Simulation summary

## aqueous-phase reaction of NH$_2$O⁻ with GeH(GeH$_3$)(OH)-GeH$_3$ (Ge cluster model) that breaks the Ge-Ge bond, 3 further explicit waters, etchant at 1 mol/L, associative path
ωB97M-V/SMD//B3LYP-D4 results
remark: this method missed its lab check; no saddle was found, so a constrained structure stands in for it
electronic energy of the first transition state relative to the separated reactants (Ge-O forms): -31.6 kJ/mol

## aqueous oxidation of the Ge-Ge bond of Ge(OGeH3)(GeH3)2-GeH3 (a cluster model of germanium under its native oxide) by HO2⁻, 3 further explicit waters, etchant at 1 mol/L, multistep oxidation
ωB97M-V/SMD//B3LYP-D4 results
remark: this method missed its lab check; no saddle was found, so a constrained structure stands in for it
electronic energy of the first transition state relative to the separated reactants (Ge-O forms): -31.9 kJ/mol